Computed values

hcp Cu, (0001) surface, 4.1-Å-thick slab by PBE (remark: doubtful: it includes the strain energy of another functional's geometry) → specific surface energy 1.25 J/m² [measured: Cu (Fm-3m): mean surface energy = 1.75 J/m² (in ultra high vacuum or helium)]
Ni-Al compound NiAl3 in Cmmm by LDA → DOS near EF (about ±0.4 eV) 0.416 states/eV per atom
Cu4SbAs in P4mm, Si substituting for As, 1 in 4 by PBEsol → DOS near EF (about ±0.4 eV) 0.296 states/eV per atom
SnC2Si9 in Cm by PBE → DOS near EF (about ±0.4 eV) 0.262 states/eV per atom
Ti2ZrRuO8 in Immm by rVV10 → DOS near EF (about ±0.4 eV) 0.281 states/eV per atom, spin polarisation of the electronic states near the Fermi level -71.18 %, largest atomic spin magnetic moment 1.369 μ_B
CdHgZn2S4 in Cm, (010) surface, 3.9 Å film by HSE06@PBE → calculated band gap 3.45 eV
Sc2TiSiO7 in Cm, (010) surface, 13.2-Å-thick slab by rigid-ion Morse (force field) → specific surface energy 1.51 J/m²
SnBiSbTe4 in R3m, sheet, 2 layers by WC (remark: doubtful) → E_vac − E_CBM 4.31 eV
CuPt-ordered GaP0.5As0.5, (11-20) surface, 7.8-Å-thick slab by PBEsol+D3(BJ) (remark: doubtful: it includes the strain energy of another functional's geometry) → specific surface energy 1.07 J/m²
Ti-Cu-Al compound TiCuAl4 in I-4m2, point defect V_Cu^0, 24-atom simulation cell, with respect to the elemental phases by PBE → formation enthalpy 1.03 eV
SnBiSbSe4 in R3m by rev-vdW-DF2 → unit-cell edge length a 4.139 Å, lattice parameter c 39.60 Å
ordered GaAs0.75P0.25 in P-43m by PBEsol+D3 → energy of mixing ΔE_mix (reference states: GaP and GaAs, both in space group F-43m) 4.760 meV/atom